| Crystal | Space group | System | Method | Remark | Magnetic moment [μB/atom] |
|---|---|---|---|---|---|
| Co2PtNi | I4/mmm | (100) surface, 3.6 Å film | DFT-PBEsol | - | 1.27 |
| Co2Al3 | R-3m | (10-11) surface, 9.4 Å film | MS-B86bl | - | 0.45 |
| VSnO4 | I41md | (110) surface, 6.9 Å thick film | DFT-r2SCAN | - | 0.17 |
| Ti2Ag3 | P4/nmm | (110) surface, 9.4 Å thick film | DFT-PBEsol | - | 0.24 |
| Co2Pd | P-62m | (10-10) surface, 7.8 Å film | HSEsol | doubtful: the cells may be in different spin or electronic states, so their differences needn't come from the stated change | 1.42 |
| CoNi4Cu3 | P3m1 | (11-20) surface, 6.2 Å thick film | DFT-HSE06 | - | 0.69 |
| Y3FeAg | - | thin film exposing the (010) face, film thickness ~8 Å, plane indexed on the ordered lattice, Cu replacing the outermost Ag atoms | DFT-PBEsol | - | 0.03 |
| FeIrGa | P-62m | (10-10) surface, 10.3 Å thick film | DFT-r2SCAN | - | 1.20 |